With rev-vdW-DF2, we obtain for the band of the Si-O stretch of O bonded to Hf and Si (mixed with the Hf-O stretch of O bonded to Hf and Si; one mode per cell) at the reacting site before the step O-Hf(OMe)3* → O-HfH(OMe)2* + H2C=O (earlier: Hf(OMe)4 monomer binds at O-H and loses OMe as MeOH) on α-cristobalite SiO2(101) with 4.9 single silanols per nm² (1.6 nm² cell) (remark: not checked against measurements) an absolute IR intensity A per cell (E-field perpendicular to the surface) of 450 km/mol.